Task: estimate the r²SCAN+rVV10 result for the etch step *NbF3 + *F → NbF4(g) (the Nb is an adatom, and takes F from the terrace) on Nb(110) with a terrace F coverage of 3.3 nm⁻² (1.23 nm² slab cell).
Answer: QTAIM charge of the reacting F atom in the transition state -0.80 e

Task: estimate the HSE06 on r²SCAN geometries result for an O atom (bonded to 2 In and 1 Zn; 3.94 Å from the defect) at an O vacancy holding one H (charge -1; as H on metal; the missing O was bonded to 2 In, 1 Ga and 1 Zn; nearest metals Zn at 2.1 Å, Ga at 2.2 Å, In at 2.6 Å, Ga at 3.2 Å and In at 3.2 Å) in InGaZnO$_{4}$ (amorphous, low density, 4.75 g/cm³) (remark: such values missed their lab check; a learned potential made the glass; it may ionize in a larger cell; metals trap two of the electrons, and in HSE06 such forms are almost never as stable as charge +1; includes a lasting rearrangement of the glass).
Answer: electric quadrupole coupling constant C_Q of the O-17 nucleus 5.07 MHz

Task: estimate the r2SCAN result for the coherent twin boundary on (111) in TiAl [P4/mmm] (under 3% compressive strain along the plane's normal, counting the work against that constant stress) (remark: rough).
Answer: expansion normal to the fault plane -0.02 Å

Q: What does ωB97M-V//ωB97X-D3(BJ) give for the abstraction reaction TiI4 + CH3 → TiI3 + CH3I in the gas phase (remark: this method missed its lab check on activation energies)?
A: The enthalpy barrier at 298 K with respect to the free reactants on the doublet potential energy surface is 21.8 kJ mol⁻¹.